r2SCAN+rVV10 predicts that La₃Ni₄Ge₂Si₂ (001) in #139 (treated as non-magnetic) has a surface energy of 0.60 J/m^2.